First-principles data

Task: estimate the optB86b-vdW result for hexagonal Nb1 S1 Se1 in P6_3mc, No. 186.
Answer: cell volume per atom 20.3 Å³ per atom

Task: estimate the PBE result for CsGdMo2O8 in P-3m1.
Answer: ΔHf -2.47 eV/atom

Task: estimate the PBE result for triclinic CuTiF6 (copper(II) hexafluorotitanate) in P-1, No. 2.
Answer: density ρ 3.29 g/cm^3, decomposition energy (negative if stable) -5 meV per atom and atomization energy per atom 4.65 eV/atom

Task: estimate the r2SCAN+U result for NiPd2F9 in P321.
Answer: cell volume per atom 12.8 Å³ per atom

Q: What does r2SCAN give for hexagonal actinium hafnium arsenide (Ac3HfAs5) in P6_3/mcm, No. 193?
A: The cell volume per atom is 26.3 Å³ per atom.

Q: What does r2SCAN+U give for MgMn2O4 in I41/a?
A: The density ρ is 4.35 g/cm^3.

Q: What does r2SCAN+rVV10 give for Ba3Cu2Sc2O5Se2 in I4/mmm?
A: The cell volume per atom is 17.1 Å³ per atom.

Task: estimate the HSE06 result for BaTiN2 in P4/nmm.
Answer: computed band-gap energy 1.72 eV

Task: estimate the r2SCAN+U result for orthorhombic CoO2 (cobalt(IV) oxide) in Pnnm, No. 58.
Answer: modulus of elasticity in shear 152 GPa and Young's modulus E 378 GPa

Task: estimate the r2SCAN result for LuNiAs in P63/mmc (no spin).
Answer: ΔHf -1.08 eV/atom

Task: estimate the r2SCAN result for monoclinic sodium manganese fluoride (NaMn2F6) in P2_1/c, No. 14.
Answer: computed band-gap energy 0.00 eV

Task: estimate the r2SCAN+U result for orthorhombic F5 Fe3 O2 in C222_1, No. 20.
Answer: cell volume per atom 11.2 Å³ per atom

Q: What does r2SCAN+rVV10 give for hexagonal calcium arsenide (CaAs) in P-62m, No. 189?
A: The density ρ is 3.67 g/cm^3, the decomposition energy (negative if stable) is -35 meV per atom and the atomization energy per atom is 3.93 eV/atom.

Q: What does r2SCAN give for orthorhombic sodium copper cobalt sulfide (Na4CuCoS4) in I222, No. 23?
A: The net magnetic moment μ is 0.00 Bohr magnetons per atom.

Q: What does r2SCAN+U give for triclinic I1 Na2 Ni1 O6 in P1, No. 1?
A: The computed band-gap energy is 0.78 eV.

Task: estimate the PBE result for tetragonal W-Al compound W2Al in I4/mmm, No. 139.
Answer: cell volume per atom 15.8 Å³ per atom

Q: What does PBE give for orthorhombic cesium copper sulfide (CsCuS2) in Cmcm, No. 63?
A: The net magnetic moment μ is 0.00 Bohr magnetons per atom.

Q: What does PBE give for MnNiAs in Pnma?
A: The largest atomic magnetic moment is 3.20 Bohr magnetons, the μ0M is 0.00 T, the Fermi-level spin polarization magnitude is 0.0 % and the FM stabilisation energy against the most favourable competing order is -44 meV per magnetic atom.

Task: estimate the r2SCAN+rVV10 result for tetragonal barium calcium antimonide (BaCa2Sb2) in I4/mmm, No. 139.
Answer: ΔHf -1.13 eV/atom

Q: What does r2SCAN+rVV10 give for cubic rubidium silver copper chloride (Rb2AgCuCl6) in Fm-3m, No. 225?
A: The ΔHf is -1.41 eV/atom.

Q: What does PBEsol give for tetragonal praseodymium indium antimonide (Pr2InSb4) in P-4m2, No. 115?
A: The ΔHf is -0.72 eV/atom.

Task: estimate the HSEsol result for vacancy-ordered double perovskite rubidium hexachlorotellurate(IV) in Fm-3m, No. 225.
Answer: net magnetic moment μ 0.00 Bohr magnetons per atom

Q: What does r2SCAN+U give for triclinic manganese iron fluoride (Mn2FeF6) in P-1, No. 2?
A: The density ρ is 4.03 g/cm^3 and the decomposition energy (negative if stable) is 47 meV per atom.

Task: estimate the r2SCAN+rVV10 result for orthorhombic hafnium zirconium nitride (Hf2ZrN4) in Cmcm, No. 63.
Answer: density ρ 10.05 g/cm^3, decomposition energy (negative if stable) -9 meV per atom and atomization energy per atom 7.44 eV/atom